DFT results

Compound, Case, Theory, Remark, Result
hydroxylated wurtzite ZnO(0001) with a bridging OH density of 5.6 × 10¹⁴ cm⁻², "surface Zn atom (bonded to 4 O; 1.3 Å below the adsorbate-free surface's top heavy atom; one of 2 alike) beside intact adsorbed BF3, 0.92 nm⁻² coverage", PBEsol ΔSCF on r²SCAN+rVV10 geometries, "its lab check passed, but had no case like this; the slab has an unscreened polarization field; the slab's own field lowers the top's lines by roughly 0.2 eV against the substrate's; a bond of the surface opens", E_B(Zn 2p3/2) − E_B(substrate Zn 2p3/2) 0.31 eV
"hydroxylated monoclinic HfO2(-111), with 2.3 terminal OH and 2.3 bridging OH per nm²", "Zn atom (bonded to 2 O of the surface) of the adsorbed product of the step O-H* + O-ZnEt* → (O)2Zn* + C2H6 (earlier: ZnEt2 binds at O-H and loses Et as C2H6), coverage 0.76 per nm²", r²SCAN ΔSCF on r²SCAN+rVV10 geometries, not checked against measurements; the product may have lower forms, ΔE_B(Zn 2p3/2) relative to Zn bonded to 2 C in gas-phase DEZ -0.43 eV; initial-state part of the Zn 2p3/2 shift (relative to Zn bonded to 2 C in gaseous ZnEt2) 0.73 eV; final-state (screening) part of the Zn 2p3/2 shift (relative to Zn bonded to 2 C in gaseous ZnEt2) -1.16 eV